Computed values

Formula	Symmetry	System	Theory	Remark	Result
Pt interstitial in a-Ru$_{80}$P$_{20}$	-	relaxed from the largest voids, mean over sites	r²SCAN	this method missed its lab check; a learned potential made the glass; single hops understate the barrier to diffusion	energy barrier of the most facile single hop 1.28 eV
single Al adatom on a WS$_{2}$ monolayer	-	-	r2SCAN+rVV10	-	nearest S neighbor distance at the minimum-energy binding site 2.53 angstrom; Δz from the clean surface's topmost atom, at the most stable binding site 1.91 angstrom; Bader charge q in the most favorable site 0.85 e; adatom local spin magnetic moment, magnitude, by Hirshfeld analysis at the energetically most favourable site 0.16 μ_B
zinc blende GaN co-doped with 4.17% Li and 8.33% Hf on the cation sites	-	stress-free, one quasi-random Ga42Hf4Li2N48 cell	r2SCAN+rVV10	not checked against measurements	ΔE vs. wurtzite (B4) 49.5 meV per formula unit
ordered AlSb$_{0.125}$As$_{0.875}$	F$\bar{4}$3m, #216	point defect La$_\text{Al}$, an ordered alloy, on the 16e site with 4 As neighbours at a mean 2.48 Å	DD-RSH-CAM	this charge state isn't settled	nearest-neighbour La–As distance, charge state +1 2.85 angstrom; displacement of La from the lattice site in charge state +1 0.83 angstrom
α-quartz O$_{2}$Si	-	P$_\text{Si}$-P$_\text{Si}$ associate, net spin 1 μB at charge -1 and 0 μB at charge -2, in a metastable form at charge -2	DD-r2SCAN	one charge is never the lowest (negative U); it has rearranged away from the named sites; one vibration describes it poorly; such values missed their lab check	electron–phonon coupling strength (Huang–Rhys factor) in charge state -1, from the geometry of charge state -2 99; effective phonon energy at charge -1, -1/-2 configuration coordinate 22 meV; electron–phonon coupling strength (Huang–Rhys factor) in charge state -2, from the geometry of charge state -1 90; effective phonon energy at charge -2, -1/-2 configuration coordinate 29 meV; emission linewidth at 0 K for hole capture by the -2 charge state 0.55 eV
clean (2×2)-reconstructed AlN(0001) with aluminum adatoms	-	reaction N2H4(g) → NH2* + NH2* (dissociative adsorption; NH2 goes to the Al adatom and NH2 to the Al rest atom) at an adatom and the nearest rest atom (bare Al and bare Al), 1.00 nm² cell	r2SCAN+rVV10	not checked against measurements; an electron probably moves on adsorption; the surface has already gained unpaired spins	E$_{ads}$ before reaction (negative = bound) -2.10 eV
the reaction HCHO* → HCO* + H* on Mo(110) precovered with 2.3 acac per nm²	-	1.75 nm² cell, acac: acetylacetonate	RPBE//rev-vdW-DF2	the layer has a lower arrangement that the search missed; any barrier to entering the layer is left out	apparent activation energy relative to the gas-phase reactant -0.68 eV
β-Ga$_{2}$O$_{3}$	-	Si$_\text{Ga}$-Li$_\text{Ga}$ associate, in its lowest form at each charge	r²SCAN	not checked against measurements	relaxation volume in charge state +1 with the Fermi level at the valence band maximum -2.9 Å^3; relaxation volume (charge state +1, electron reservoir at the CBM) 4.3 Å^3
gaseous Co(SiCl3)(CO)3	-	name: tricarbonyl(trichlorosilyl)cobalt	G0W0@ωB97X-D3(BJ)//ωB97X-D3(BJ)	not checked against measurements	binding energy of occupied level 1, counted from the highest, with levels of like energy grouped 8.4 eV; binding energy of occupied level 2, counted from the highest, with levels of like energy grouped 9.3 eV; binding energy of occupied level 3, counted from the highest, with levels of like energy grouped 9.8 eV; binding energy of occupied level 4, counted from the highest, with levels of like energy grouped 10.1 eV; binding energy of occupied level 5, counted from the highest, with levels of like energy grouped 11.9 eV; binding energy of occupied level 6, counted from the highest, with levels of like energy grouped 12.1 eV
interfacial N at coincident Rh(111)/TiN(001)	-	most stable interstitial site, one solute atom per 1.00 nm², matched at 16:11 surface cells, rotated by 4.3°, TiN strained by 2.4% and -0.8%	r²SCAN	not checked against measurements; an idealized interface, with no sites tried inside the TiN	segregation energy relative to an interstitial site in bulk Rh (negative = favorable segregation) -1.18 eV
conversion of gaseous WF$_{6}$ + 2 NH$_{3}$ into solid W and gaseous N$_{2}$ + 6 HF	-	-	ωB97M-V with measured sublimation enthalpies	this method missed its lab check	Δ$_{r}$H(298 K) 2.96 eV
third transition state (TS3) in the aqueous cleavage of the Ge-Si bond of GeH$_{2}$(SiH$_{3}$)-SiH$_{3}$, a cluster model of SiGe, by F⁻	-	6 further explicit waters, etchant at 1 mol/L, direct path with no adduct; at this point: H transfer	ωB97M-V/SMD//B3LYP-D4	-	IAO partial charge of the central Ge 0.65 e; IAO charge on the leaving Si -0.05 e
stepped Pt(100) surface with a single Al adatom at a close-packed step	-	-	PBEsol	-	adatom energy at the step bottom relative to the terrace -0.194 eV
amorphous In-Ga-Zn oxide (In:Ga:Zn = 2:3:1)	-	O atom (bonded to 2 In, 1 Ga and 1 Zn; 3.68 Å from the defect) at an O vacancy (charge 0; the missing O was bonded to 1 In and 2 Ga; nearest metals In at 1.6 Å, Ga at 1.8 Å, Ga at 2.1 Å, In at 2.9 Å and In at 3.6 Å)	r²SCAN	not checked against measurements; a learned potential made the glass; with the core hole its sign may differ	initial-state O 1s core-level binding energy shift relative to the O average in the defect-free film -0.41 eV; initial-state ΔBE(O 1s) vs. the same atom without the defect 0.14 eV
amorphous HfOF$_{2}$	-	reaction Hf* + 4 F* + 2 PMe3(g) → Hf vacancy + HfF4(PMe3)2(g) at a top Hf atom (originally bonded to 6 F), 1.39 nm² cell	RPBE//r2SCAN+rVV10	not checked against measurements; one site of one small amorphous model	ΔE$_{rxn}$ per atom removed (overall reaction) 0.01 eV
bare MgO(100) surface	-	O atom (bonded to C; accepting an H bond from O) of intact adsorbed hexafluoroacetylacetone (enol), coverage 0.71 per nm²	PBEsol ΔSCF on r2SCAN+rVV10 geometries	not checked against measurements; at best metastable, as a reacted form is lower; a bond of the surface opens	O 1s XPS binding-energy shift relative to O bonded to C in gaseous 1,1,1,5,5,5-hexafluoro-2,4-pentanedione -3.18 eV